Calculated properties

Q: What does rev-vdW-DF2//r2SCAN+rVV10 give for the reaction O-H* + Mo(PhEt)2 → O-Mo(PhEt)(PhEt·H)* (Mo(PhEt)2 = bis(ethylbenzene)molybdenum) on a-SiO$_{2}$ with an OH site density of 4.1 sites/nm² (1.45 nm² supercell) (remark: not checked against measurements; one patch of a glass that a learned potential made; the slab has a lower form)?
A: The reaction energy from the separated reactants to the adsorbed products, with the surface annealed is -1.01 eV.

Task: estimate the r2SCAN+rVV10 result for a coherent epitaxial Co film on Pd(110) (remark: this method missed its lab check on wetting; the slab's magnetism may be an artefact; two layers have merged into one denser, buckled layer; the reference is hcp Co, though this method puts fcc lower).
Answer: differential formation energy per atom of monolayer 3 (reference: unstrained bulk metal) -0.38 eV

Q: What does r2SCAN meta-GGA give for an O atom (bonded to 1 In and 2 Ga; 3.62 Å from the defect) at an O vacancy holding one H (charge -1; as H on metal; the missing O was bonded to 2 In and 1 Zn; nearest metals In at 2.0 Å, In at 2.1 Å, Zn at 2.7 Å, Zn at 3.5 Å and In at 3.6 Å) in low-density amorphous InGaZnO$_{4}$ (5.53 g/cm³) (remark: such values missed their lab check; a learned potential made the glass; it may ionize in a larger cell; metals trap two of the electrons, and in HSE06 such forms are almost never as stable as charge +1)?
A: The nuclear quadrupole coupling constant C_Q of ¹⁷O is 5.56 MHz and the asymmetry η$_{Q}$ of the quadrupole coupling tensor is 0.02.

Task: estimate the DD-RSH-CAM result for Cu$_{Zr}$ in polar orthorhombic ZrO$_{2}$ (remark: this charge state isn't settled).
Answer: d$_{NN}$(Cu–O) at q = +5 1.77 Å and Cu off-site displacement, q = +5 1.10 Å

Task: estimate the scalar-relativistic r2SCAN result for an isolated Mn⁰–Kr⁰ atom pair (lowest electronic state found, unrestricted calculation).
Answer: number of excess majority-spin electrons at a distance of 1.2 Å 3, number of excess majority-spin electrons at a distance of 1.3 Å 3, number of excess majority-spin electrons at a distance of 1.4 Å 3, number of excess majority-spin electrons at a distance of 1.5 Å 3, number of excess majority-spin electrons at a distance of 1.6 Å 5 and number of excess majority-spin electrons at a distance of 1.8 Å 5

Task: estimate the ωB97M-V/SMD//B3LYP-D4 result for TS1 (aqueous Si–Ge cleavage by HF$_{2}$⁻, Si(OH)$_{3}$-GeH$_{3}$ cluster model of SiGe) (3 further explicit waters, etchant at 1 mol/L, associative path; at this point: Si-F forms and H transfer).
Answer: bond order (Wiberg) of the Si–Ge linkage to the departing fragment 0.86, intrinsic atomic orbital partial charge on the central silicon atom 1.57 e, IAO charge on the leaving Ge 0.12 e and Wiberg bond order (WBO) of the forming silicon–fluorine bond 0.24

Task: estimate the PBEsol + Boltzmann transport with a constant relaxation time result for Zr5AlPb3 in P63/mcm (r2SCAN structure) (remark: the same calculation in r2SCAN missed its lab check on Hall coefficients for a constant mean free path; the mean Hall coefficient's sign depends on the scattering that is assumed; so anisotropic that a polycrystal's value can lie far from the mean).
Answer: ordinary Hall coefficient R$_{0}$ at 295 K in a weak field parallel to a (negative for electron-like carriers) -2.27 ×10⁻¹⁰ m³/C, low-field ordinary R$_{H}$ (295 K, H ∥ c) 10.5 ×10⁻¹⁰ m³/C and ordinary Hall effect (OHE) coefficient averaged over orientations at 295 K (weak field, negative for electrons) 1.98 ×10⁻¹⁰ m³/C

Q: What does LAK with a full core hole on r2SCAN geometries give for an O atom (neighbours In at 2.07 Å (which has 5 O), In at 2.07 Å (6 O), In at 2.08 Å (6 O)) in amorphous In-Ga oxide (In:Ga = 1:1) (defect-free, quenched sample 2, 1 eV broadening, energy scale calibrated to ZnO's measured peak) (remark: not checked against measurements; a learned potential made the glass)?
A: The absolute height of the 1st of 3 peaks in the oxygen K-edge absorption spectrum is 1.03 Mb, the maximum cross-section σ$_{max}$ of O K-edge absorption peak 2 of 3 is 0.92 Mb and the O K-edge XANES peak cross-section (peak 3 of 3) is 0.31 Mb.

Task: estimate the RPBE//r2SCAN+rVV10 result for the removal of one surface atom as SiBr(g) on initially unpassivated, dimerized silicon (100) in the buckled p(2×2) structure, after taking up 0.8 HBr per nm² by adsorption (1.18 nm² surface cell) (remark: not checked against measurements; an upper bound).
Answer: lowest-energy removal cost among the sites examined, any ligands taken off the surface 5.27 eV

Q: What does HSE06 on r2SCAN geometries give for an O atom (bonded to 2 In and 2 Zn at 1.97 to 2.21 Å) in amorphous phase of In-Ga-Zn-O with 1:2:1 cation stoichiometry (pristine, quenched model 4) (remark: such values missed their lab check; a learned potential made the glass)?
A: The nuclear quadrupole coupling constant C_Q of ¹⁷O is 2.97 MHz.

Task: estimate the harmonic transition-state theory on rev-vdW-DF2 result for the reaction CH2CH* → CH2C* + H* on Ni(111) (remark: this method missed its lab check on barriers).
Answer: log10 of the rate constant of the forward reaction in s⁻¹ at 200 °C 10.7, log10 of the rate constant of the forward reaction in s⁻¹ at 300 °C 11.2, log10 of the rate constant of the forward reaction in s⁻¹ at 400 °C 11.5 and log10 of the site-normalized backward rate constant in s⁻¹ at unit coverages, 300 °C 7.6

Task: estimate the r2SCAN+rVV10 result for a freestanding (010)-oriented Hf$_{0.5}$Zr$_{0.5}$O$_{2}$ thin film 6 cation layers thick, cut from the ferroelectric orthorhombic Pca2_1 phase (polar c axis, alternating Hf and Zr planes, under +1.5% biaxial strain, clean surfaces) (remark: not checked against measurements; it may have no barrier to the lower form; only metastable).
Answer: average Bader charge per cation in cation layer 1 from each surface, both sides averaged 2.57 e, average Bader charge per cation in cation layer 2 from each surface, both sides averaged 2.66 e and average Bader charge per cation in cation layer 3 from each surface, both sides averaged 2.68 e

Task: estimate the optB88-vdW//rev-vdW-DF2 result for the reaction CH3CCHCCH3* → CH3CCHCCH2* + H* on Al/Rh-terminated RhAl(110) (remark: not checked against measurements).
Answer: Δ$_{r}$E for separately adsorbed species -0.18 eV

Task: estimate the r2SCAN molecular dynamics result for the recoil ejection of O from the surface of O/W(110) at a coverage of 7.1 atoms/nm² (outward normal impulse on an outermost oxygen atom bound to the surface via 3 tungsten neighbors, recoil energy 7.773 eV, one trajectory in a 0.85 nm² simulation cell at 0 K).
Answer: restoring force on O at 5.77 fs 5.31 eV/Å, restoring force on O at 12.93 fs 5.11 eV/Å, restoring force on O at 23.18 fs 1.86 eV/Å, restoring force on O at 34.53 fs 1.07 eV/Å and restoring force on O at 51.78 fs 0.41 eV/Å

Q: What does r2SCAN + Boltzmann transport with a constant mean free path give for cubic Laves phase SrAl$_{2}$ (r2SCAN lattice parameters and atomic positions) (remark: this method missed its lab check)?
A: The low-field Hall coefficient R$_{0}$ at T = 295 K is 4.03 ×10⁻¹⁰ m³/C.

Q: What does PBEsol (partly with r2SCAN force constants) + T-matrix and Boltzmann transport give for S on C's site in C in Fd-3m (charge +1, 1 unpaired electron, no free-carrier scattering) (remark: the same calculation in r2SCAN missed its lab check on dopants that give free carriers; leaves out scattering by the defect's spin or reorientation; from a small supercell, whose images affect the defect strongly; the force constants are rough)?
A: The lattice thermal conductivity (LTC) with 1 × 10^17 defects/cm^3 at T = 300 K is 2290 W m-1 K-1, the phonon thermal conductivity at 300 K and a defect density of 1 × 10¹⁸ cm⁻³ is 2100 W m-1 K-1, the κ$_{ph}$ (T = 300 K, n$_{def}$ = 1 × 10¹⁹ cm⁻³) is 1380 W m-1 K-1 and the lattice thermal conductivity κ$_{L}$ (300 K, 1e20 defects/cm³) is 529 W m-1 K-1.

Q: What does rev-vdW-DF2//r2SCAN+rVV10 give for the reaction 1/2 Cl2(g) → Cl(surface) on Al(111) + 3.6 Cl/nm² (adsorbed on the bare surface) (0.83 nm² surface cell) (remark: r2SCAN+rVV10 missed its lab check; a rebuilt layer, which a real surface needn't reach)?
A: The coverage-averaged reaction energy, 0 → this coverage is -2.10 eV and the average reaction energy from 1.2 per nm² to this coverage is -2.08 eV.

Q: What does PBEsol (partly with r2SCAN force constants) + T-matrix and Boltzmann transport give for B$_{i}$ in c-In$_{2}$O$_{3}$ (q = +3, without phonon-carrier scattering) (remark: the same calculation in r2SCAN missed its lab check on dopants that give free carriers; the defect's scattering is probably a little low; rough, as it's largely extrapolated to long waves)?
A: The lattice thermal conductivity at 300 K for a defect concentration of 1 × 10²¹ cm⁻³ is 4.77 W m-1 K-1.

Task: estimate the transition-state theory on ωB97M-V//r2SCAN+rVV10 result for the reaction N-H* + HfCl4 → N-HfCl3* + HCl at a full inhibitor layer of methanesulfonic acid (bound by MeSO3H + NH2* → CH3SO3* + NH3; 3.4 per nm²), less one molecule per cell, on amorphous Si$_{3}$N$_{4}$ with 4.3 NH$_{2}$ and 4.3 NH per 100 Å² of surface (in-plane cell area 1.16 nm², pressure of the gas 10 Pa) (remark: not checked against measurements; an unconfirmed saddle; its edge-sharing tetrahedra may be unusually reactive; one patch of a glass that a learned potential made; the slab has a lower form; with estimated vibrations).
Answer: lg(r$_{net}$ / s⁻¹) per site, competing pathways excluded, T = 150 °C -1.1, lg(r$_{net}$ / s⁻¹) per site, competing pathways excluded, T = 250 °C 0.6 and lg(r$_{net}$ / s⁻¹) per site, competing pathways excluded, T = 350 °C 0.4

Q: What does PBE0-D3(BJ)/SMD//B3LYP-D4 give for the aqueous cleavage of the B-O bond of [B(OH)2F-OSiH3]⁻ (a cluster model of borosilicate glass) by H3PO4 (3 extra explicit H2O, [etchant] = 1 M, dissociative mechanism) (remark: this method missed its lab check; the change with temperature is unreliable)?
A: The log₁₀(k$_{TST}$/s⁻¹) per bond (80 °C, [etchant] = 1 M) is 7.3 and the log₁₀(k$_{TST}$/s⁻¹) per bond (160 °C, [etchant] = 1 M) is 6.5.

Q: What does scalar-relativistic PBE0 give for an isolated Be⁰–Hf⁰ atom pair (lowest electronic state found, relative to the separated-atom limit) (remark: not checked against measurements; lacks spin-orbit coupling, which matters here)?
A: The interaction energy ΔE$_{int}$ at 0.7 Å is 156.0 eV, the interaction energy ΔE$_{int}$ at 0.8 Å is 95.69 eV, the interaction energy ΔE$_{int}$ at 0.9 Å is 59.02 eV, the interaction energy ΔE$_{int}$ at 1 Å is 36.60 eV, the interaction energy ΔE$_{int}$ at 1.1 Å is 22.99 eV and the interaction energy ΔE$_{int}$ at 1.2 Å is 14.77 eV.

Q: What does ωB97X-D3(BJ) give for gaseous WI2⁻ (sextet, anion of: tungsten diiodide)?
A: The energy of zero-point vibrations is 0.026 eV.

Q: What does B2GP-PLYP-D3(BJ)//ωB97X-D3(BJ) give for the dissociative attachment process e + ClOF → O⁻ + ClF in the gas phase (remark: not checked against measurements)?
A: The minimum energy thermochemically required for the reaction at 0 K is 0.24 eV.

Q: What does transition-state theory on r2SCAN+rVV10 give for the reaction Si-N + H2 → Si-H + H-N of one molecule with one Si-N bond in amorphous hydrogenated silicon nitride (SiN:H) with 20 atomic percent hydrogen (simulation cell Si$_{44}$N$_{62}$H$_{26}$) (at one 1.78 Å bond selected for low product energy, attacked Si coordinated by 4 N, leaving N by 3 Si, Si–N–Si angles of 124° and 124° to the breaking bond) (remark: not checked against measurements; the glass is a bond-switching model; other bonds change too; no tunnelling or back reaction)?
A: The common logarithm of the preexponential factor A in s⁻¹ (T = 900 °C, zero-point contribution included) is 11.9.